InFeO2Cl2 (Pmm2) was studied in r2SCAN+U+rVV10, where its electron effective mass equals 7.80 m₀.